Computed values

We ran finite-field PBEsol on those unreacted O-H bonds that were held in place (7 per cell) around the step O-HfCl3* + H2O → O-HfCl2(OH)* + HCl (earlier: HfCl4 binds at O-H and loses Cl as HCl) on hexagonal La$_2$O$_3$(0001) hydroxylated to 10.0 OH groups per nm² (1.2 nm² cell) (remark: not checked against measurements; one of several forms of this termination; the product may have lower forms; each bond is taken as a local mode) and found that its combined infrared band strength of their stretches following the step, for polarisation normal to the surface is 87 km/mol.
We ran finite-field PBEsol on those unreacted O-H bonds that were held in place (4 per cell) around the step O-H* + SiHCl3 → O-SiHCl2* + HCl on amorphous SiO2 with 4.1 OH per nm² (1.5 nm² cell) (remark: not checked against measurements; one small patch, and a learned potential made the glass; each bond is taken as a local mode) and found that its total IR intensity of their stretching modes before the reaction step (electric field normal to the surface) is 33 km/mol.